Simulation summary

Calculations on monoclinic BaSr<sub>2</sub>Y<sub>2</sub>Cu<sub>2</sub>PtO<sub>10</sub> [No. 12] with r2SCAN+U yield a formation enthalpy of -2.47 eV atom⁻¹.